[PBEsol ΔSCF on r2SCAN+rVV10 geometries] (0001)-oriented AlN with three-quarters of a monolayer of fluorine atoms, referenced to the topmost aluminum layer, Cl atom (bonded to Si, and to Al of the surface; Cl-Si 2.09 Å, Cl-surface Al 2.38 Å) of intact adsorbed SiCl4, coverage 1.00 × 10¹⁴ cm⁻² (remark: not checked against measurements; the slab has an unscreened polarization field; at best metastable, as a reacted form is lower; a bond of the surface opens): Cl 2p3/2 binding energy shift relative to Cl bonded to Si in gas-phase SiCl4 = 0.28 eV
[HSE06 ΔSCF on r2SCAN+rVV10 geometries] hydroxylated m-HfO2(-111) slab with 2.3 singly coordinated and 2.3 bridge-bonded OH groups per nm² of surface, Cl atom (in Cl2P; bonded to P) of reacted PCl3 (split into Cl2P (on Hf and O) and Cl (on Hf)), coverage 0.76 × 10¹⁴ cm⁻² (remark: not checked against measurements; other products may be lower): Cl 2p3/2 binding energy shift relative to Cl bonded to P in gas-phase PCl3 = -2.04 eV
[PBEsol ΔSCF on r2SCAN+rVV10 geometries] hydroxylated wz-ZnO(0001) (5.6 μ-OH nm⁻²), Cl atom (bonded to Si, and to Zn of the surface) of intact adsorbed SiH2Cl2, coverage 0.92 × 10¹⁴ cm⁻² (remark: not checked against measurements; the slab has an unscreened polarization field; at best metastable, as a reacted form is lower; a bond of the surface opens): Cl 2p3/2 binding energy shift relative to Cl bonded to Si in gas-phase SiH2Cl2 = -3.41 eV
[r2SCAN ΔSCF on r2SCAN+rVV10 geometries] hydroxylated m-ZrO2(-111) at a bridging OH coverage of 4.5 nm⁻², Cl atom (bonded to Ti; one of 2 alike) of intact adsorbed TiCl4, coverage 0.75 × 10¹⁴ cm⁻² (remark: not checked against measurements; a bond of the surface opens): Cl 2p3/2 binding energy shift relative to Cl bonded to Ti in gas-phase TiCl4 = -3.19 eV, initial-state term of ΔE_B(Cl 2p3/2) relative to Cl attached to Ti in TiCl4 gas = -1.98 eV, final-state component ΔE_final of the Cl 2p3/2 shift from Cl bonded to Ti in TiCl4 gas = -1.21 eV
[r2SCAN ΔSCF on r2SCAN+rVV10 geometries] clean Rh(111), Cl atom (bonded to W, and to 2 Rh of the surface; Cl-W 2.89 Å, Cl-surface Rh 2.43 to 2.45 Å) of intact adsorbed WOCl4, coverage 1.01 × 10¹⁴ cm⁻² (remark: not checked against measurements; partly dissociated, with a bond stretched by over 18%; at best metastable, as a reacted form is lower): Cl 2p3/2 binding energy shift relative to Cl bonded to W in gas-phase WOCl4 (work function of the adsorbate-free surface added) = -2.51 eV, Cl 2p3/2 BE shift, initial-state part (adsorbate-free surface WF added, reference: Cl bonded to W in gas-phase WOCl4) = 0.26 eV, electronic relaxation part of the work-function-corrected chlorine 2p3/2 XPS shift vs. Cl attached to W in WOCl4 vapour (Φ of the adsorbate-free surface added) = -2.77 eV
[PBEsol ΔSCF on r2SCAN+rVV10 geometries] bare θ-TaN(0001), ending in Ta, Cl atom (in ClMo; bonded to Mo, and to 3 Ta of the surface) of reacted MoO2Cl2 (split into ClMo (on Ta), 2 × O (on Ta) and Cl (on Ta)), coverage 1.12 × 10¹⁴ cm⁻² (remark: not checked against measurements; the surface is metastable, as it has a lower form; other products may be lower): Cl 2p3/2 binding energy shift relative to Cl bonded to Mo in gas-phase MoO2Cl2 (work function of the adsorbate-free surface added) = -0.78 eV
[HSE06 ΔSCF on r2SCAN+rVV10 geometries] bare β-Si3N4(10-10), Cl atom (bonded to Si of the surface; one of 2 alike) of reacted ZrCl4 (split into Cl2Zr (on N and Si) and 2 × Cl (on Si)), coverage 0.76 per nm² (remark: not checked against measurements; other products may be lower): Cl 2p3/2 binding energy shift relative to Cl bonded to Zr in gas-phase ZrCl4 = -0.72 eV
[r2SCAN ΔSCF on r2SCAN+rVV10 geometries] clean surface of Al2O3 in the amorphous phase, Cl atom (bonded to Zr; 1.7 Å above the adsorbate-free surface's top heavy atom) of intact adsorbed ZrCl4, coverage 0.90 × 10¹⁴ cm⁻² (remark: not checked against measurements; one small patch, and a learned potential made the glass; at best metastable, as a reacted form is lower): Cl 2p3/2 binding energy shift relative to Cl bonded to Zr in gas-phase ZrCl4 = -1.30 eV, initial-state term of ΔE_B(Cl 2p3/2) relative to Cl attached to Zr in ZrCl4 gas = -0.40 eV, final-state component ΔE_final of the Cl 2p3/2 shift from Cl bonded to Zr in ZrCl4 gas = -0.90 eV